Computed values

the Hf-Zr-Nb compound HfZr14Nb [Amm2] was studied in r²SCAN, where its Fermi-level DOS projected onto Hf 5d orbitals (per eV per Hf atom) equals 0.77, its Fermi-level DOS projected onto Zr 4d orbitals (per eV per Zr atom) equals 0.89 and its Fermi-level DOS projected onto Nb 4d orbitals (per eV per Nb atom) equals 1.31.
Within r²SCAN, Ti6Ga2C (titanium gallium carbide) [Fm-3m] is found to have a Fermi-level DOS projected onto Ti 3d orbitals (per eV per Ti atom) of 1.22, a Fermi-level DOS projected onto Ga 4s orbitals (per eV per Ga atom) of 0.007, a Fermi-level DOS projected onto Ga 4p orbitals (per eV per Ga atom) of 0.22 and a Fermi-level DOS projected onto C 2p orbitals (per eV per C atom) of 0.11.
Within r2SCAN+rVV10, La5Y3Se8 [R-3m] is found to have a Fermi-level DOS projected onto La 5d orbitals (per eV per La atom) of 0.83, a Fermi-level DOS projected onto La 4f orbitals (per eV per La atom) of 0.22, a Fermi-level DOS projected onto Y 4d orbitals (per eV per Y atom) of 0.71 and a Fermi-level DOS projected onto Se 4p orbitals (per eV per Se atom) of 0.070.
Within r²SCAN, the Rh-Pd-Pt compound Rh2Pd3Pt2 [P-1] is found to have a Fermi-level DOS projected onto Rh 4d orbitals (per eV per Rh atom) of 1.44, a Fermi-level DOS projected onto Pd 4d orbitals (per eV per Pd atom) of 0.84 and a Fermi-level DOS projected onto Pt 5d orbitals (per eV per Pt atom) of 1.04.
Within r²SCAN, the Mg-In-Bi compound Mg4In5Bi [Pmmm] is found to have a Fermi-level DOS projected onto In 5s orbitals (per eV per In atom) of 0.11, a Fermi-level DOS projected onto In 5p orbitals (per eV per In atom) of 0.40, a Fermi-level DOS projected onto Bi 6s orbitals (per eV per Bi atom) of 0.044 and a Fermi-level DOS projected onto Bi 6p orbitals (per eV per Bi atom) of 0.48.
Within r²SCAN, Mn2NiRh5B2 (manganese nickel rhodium boride) [P4/mbm] is found to have a Fermi-level DOS projected onto Mn 3d orbitals (per eV per Mn atom) of 0.15, a Fermi-level DOS projected onto Ni 3d orbitals (per eV per Ni atom) of 1.05, a Fermi-level DOS projected onto Rh 4d orbitals (per eV per Rh atom) of 0.50 and a Fermi-level DOS projected onto B 2p orbitals (per eV per B atom) of 0.12.
Eu6In2NH [Fm-3m] was studied in r2SCAN+rVV10, where its Fermi-level DOS projected onto Eu 5d orbitals (per eV per Eu atom) equals 0.49, its Fermi-level DOS projected onto Eu 4f orbitals (per eV per Eu atom) equals 1.05, its Fermi-level DOS projected onto In 5s orbitals (per eV per In atom) equals 0.016, its Fermi-level DOS projected onto In 5p orbitals (per eV per In atom) equals 0.98, its Fermi-level DOS projected onto N 2p orbitals (per eV per N atom) equals 0.071 and its Fermi-level DOS projected onto H 1s orbitals (per eV per H atom) equals 0.004.
the Y-Sc-Rh compound YSc5Rh4 [P4/mmm] was studied in r²SCAN, where its Fermi-level DOS projected onto Y 4d orbitals (per eV per Y atom) equals 1.66, its Fermi-level DOS projected onto Sc 3d orbitals (per eV per Sc atom) equals 0.51 and its Fermi-level DOS projected onto Rh 4d orbitals (per eV per Rh atom) equals 0.29.
Within r²SCAN, the Mg-Al compound Mg18Al11 [Cm] is found to have a Fermi-level DOS projected onto Al 3p orbitals (per eV per Al atom) of 0.29.
Cr2Pd9Te (chromium palladium telluride) [P4/mmm] was studied in r²SCAN, where its Fermi-level DOS projected onto Cr 3d orbitals (per eV per Cr atom) equals 1.52, its Fermi-level DOS projected onto Pd 4d orbitals (per eV per Pd atom) equals 1.03, its Fermi-level DOS projected onto Te 5s orbitals (per eV per Te atom) equals 0.057 and its Fermi-level DOS projected onto Te 5p orbitals (per eV per Te atom) equals 0.82.
La2NiIr3Si4 [P-4m2] was studied in r²SCAN, where its Fermi-level DOS projected onto La 5d orbitals (per eV per La atom) equals 0.68, its Fermi-level DOS projected onto La 4f orbitals (per eV per La atom) equals 0.091, its Fermi-level DOS projected onto Ni 3d orbitals (per eV per Ni atom) equals 0.60, its Fermi-level DOS projected onto Ir 5d orbitals (per eV per Ir atom) equals 0.52 and its Fermi-level DOS projected onto Si 3p orbitals (per eV per Si atom) equals 0.40.
Within r2SCAN+rVV10, the Sr-Ni compound Sr2Ni [Pnma] is found to have a Fermi-level DOS projected onto Sr 4d orbitals (per eV per Sr atom) of 0.49 and a Fermi-level DOS projected onto Ni 3d orbitals (per eV per Ni atom) of 0.36.
Fe3Ni4 [Immm] was studied in r²SCAN, where its Fermi-level DOS projected onto Fe 3d orbitals (per eV per Fe atom) equals 0.72 and its Fermi-level DOS projected onto Ni 3d orbitals (per eV per Ni atom) equals 0.54.
Within r2SCAN+rVV10, Ca3La3YS8 (calcium lanthanum yttrium sulfide) [R-3m] is found to have a Fermi-level DOS projected onto Ca 3d orbitals (per eV per Ca atom) of 0.26, a Fermi-level DOS projected onto La 5d orbitals (per eV per La atom) of 0.81, a Fermi-level DOS projected onto La 4f orbitals (per eV per La atom) of 0.094, a Fermi-level DOS projected onto Y 4d orbitals (per eV per Y atom) of 0.25 and a Fermi-level DOS projected onto S 3p orbitals (per eV per S atom) of 0.043.
Within r²SCAN, the Zr-Zn-Sn compound Zr8ZnSn2 [C2/m] is found to have a Fermi-level DOS projected onto Zr 4d orbitals (per eV per Zr atom) of 1.30, a Fermi-level DOS projected onto Zn 3d orbitals (per eV per Zn atom) of 0.023, a Fermi-level DOS projected onto Sn 5s orbitals (per eV per Sn atom) of 0.037 and a Fermi-level DOS projected onto Sn 5p orbitals (per eV per Sn atom) of 0.35.
ordered Hf0.5Zr4.5Al [P4/mmm] was studied in r²SCAN, where its Fermi-level DOS projected onto Hf 5d orbitals (per eV per Hf atom) equals 0.95, its Fermi-level DOS projected onto Zr 4d orbitals (per eV per Zr atom) equals 0.94 and its Fermi-level DOS projected onto Al 3p orbitals (per eV per Al atom) equals 0.33.